orthorhombic yttrium scandate (YScO3) (space group Ibca), yttrium 3d5/2 core state / HSE / binding energy relative to the valence band maximum: 152.64 eV